formula; theory; remark; result
R-3m KLaTe2(11-20) on I4/mmm Bi2O2Se(103); r2SCAN+rVV10; -; "work of interfacial separation 0.749 J/m²; shortest interfacial contact distance 2.11 angstrom; interface dipole potential -0.455 eV"
orthorhombic VB(010) deposited on cubic Cu(110), lattice match 3; r2SCAN+rVV10; -; "work of interfacial separation 4.07 J/m²; shortest interfacial contact distance 2.13 angstrom; junction contact potential -0.672 eV"
tetragonal Nb3Si2(110) deposited on cubic Al(110); r2SCAN+rVV10; -; "work of interfacial separation 3.43 J/m²; shortest interfacial contact distance 2.48 angstrom; junction contact potential 0.374 eV"
tetragonal RuO2(110) deposited on cubic ErAs(100); r2SCAN+rVV10; -; "work of interfacial separation 1.95 J/m²; shortest interfacial contact distance 2.04 angstrom; junction contact potential 1.44 eV"
tetragonal W5Si3(100) deposited on tetragonal ThSiO4(110); r2SCAN+rVV10; this method failed a lab check: work of separation; work of interfacial separation 1.02 J/m²
trigonal La2O3(0001) deposited on InSe(0001) [P-6m2]; r2SCAN+rVV10; -; "work of interfacial separation 0.421 J/m²; shortest interfacial contact distance 3.37 angstrom; interface dipole potential 0.0949 eV"
tetragonal TaRu(101) deposited on cubic Pd(110); r2SCAN+rVV10; -; "work of interfacial separation 4.80 J/m²; shortest interfacial contact distance 2.41 angstrom; junction contact potential -0.312 eV"
cubic ScPd3(111) deposited on rhombohedral Sr3V2O8(0001); r2SCAN+rVV10; this method failed a lab check: work of separation; work of interfacial separation 1.11 J/m²
hexagonal MoTe2(0001) deposited on tetragonal KN3(100); r2SCAN+rVV10; -; "work of interfacial separation 0.261 J/m²; shortest interfacial contact distance 3.49 angstrom; interface dipole potential 0.00266 eV"
tetragonal InGaAs2(100) [zincblende (110)] deposited on cubic Bi2Sn2O7(110); r2SCAN+rVV10; -; "work of interfacial separation 0.567 J/m²; shortest interfacial contact distance 1.85 angstrom; interface dipole potential -0.174 eV"
tetragonal Ni2B(101) deposited on cubic Al(111); r2SCAN+rVV10; -; "work of interfacial separation 4.08 J/m²; shortest interfacial contact distance 2.23 angstrom; junction contact potential 0.858 eV"
tetragonal MgF2(101) deposited on orthorhombic As2SO6(001); r2SCAN+rVV10; -; "work of interfacial separation 0.501 J/m²; shortest interfacial contact distance 2.15 angstrom; interface dipole potential 0.416 eV"